Calculated properties

Q: What does GGA-PBEsol give for Ba4CaSe5 in R-3m (+2.25% shear strain between [0001] and [1-100])?
A: The softest optical mode frequency at q = 0 (negative if unstable) is 40.35 cm⁻¹, the relative permittivity ε_r (electronic contribution, averaged over directions) is 5.636 and the directionally averaged long-wavelength refractive index is 2.374.

Task: estimate the HSE06 hybrid DFT result for the platinum gold arsenide Pt6AuAs in Fm-3m, #225 (on the lattice of Pt6AuSb).
Answer: softest optical mode frequency at q = 0 (negative if unstable) -132.6 cm⁻¹

Q: What does PET-OMAD-S (machine-learned potential) give for the scandium titanium phosphide ScTiP2 in I41/amd, #141?
A: The softest optical mode frequency at q = 0 (negative if unstable) is 142.6 cm⁻¹.

Q: What does GGA-PBEsol give for Cl5 Fr2 O1 W1 in I4mm, #107 (at 4 GPa)?
A: The softest optical mode frequency at q = 0 (negative if unstable) is 42.22 cm⁻¹.

Q: What does r2SCAN meta-GGA give for the zinc tin nitride ZnSnN2 in R3m, #160?
A: The softest optical mode frequency at q = 0 (negative if unstable) is 95.23 cm⁻¹, the isotropic average of the lattice thermal conductivity tensor at 300 K is 48.40 W/m·K, the basal-plane (⊥ c) lattice thermal conductivity at T = 300 K is 56.24 W/m·K and the directionally averaged lattice thermal conductivity at 300 K without isotope scattering is 57.15 W/m·K.

Task: estimate the GGA-PBEsol result for intermetallic NiSn in P63/mmc, #194.
Answer: softest optical mode frequency at q = 0 (negative if unstable) 138.6 cm⁻¹

Q: What does GGA-PBEsol give for Mg2AsSbO6 in R-3 (remark: doubtful: two programs disagree under PBEsol)?
A: The softest optical mode frequency at q = 0 (negative if unstable) is -105.9 cm⁻¹.

Q: What does rVV10 give for the hafnium tin telluride HfSn2Te6 in R-3, #148 (at 2 GPa)?
A: The softest optical mode frequency at q = 0 (negative if unstable) is 43.57 cm⁻¹.

Q: What does GGA-PBEsol give for 10H-SiC in P3m1, #156 (+0.5% uniaxial strain along [0001])?
A: The softest optical mode frequency at q = 0 (negative if unstable) is 89.32 cm⁻¹, the relative permittivity ε_r (electronic contribution, averaged over directions) is 7.200, the directionally averaged long-wavelength refractive index is 2.683 and the birefringence (n_e − n_o) is 0.059.
As measured, unstrained SiC (moissanite, P63mc) has a refractive index of 2.69 (single crystal). As measured, unstrained SiC (phase not stated) has an electronic permittivity of 6.6. As measured, unstrained SiC (α (4H or 6H)) has a size of the birefringence of 0.043 (single crystal, at 589 nm).

Q: What does r2SCAN+rVV10 give for Ge6SSeTe4 in P3m1?
A: The softest optical mode frequency at q = 0 (negative if unstable) is 31.98 cm⁻¹.

Task: estimate the PET-OMAD-S (machine-learned potential) result for Ta3GaC in Cmcm.
Answer: softest optical mode frequency at q = 0 (negative if unstable) 83.71 cm⁻¹

Q: What does HSE06 hybrid DFT give for intermetallic TaNb2Cr2Mo in Cmmm, #65 (+1.2% biaxial strain in the (010) plane)?
A: The softest optical mode frequency at q = 0 (negative if unstable) is 78.18 cm⁻¹.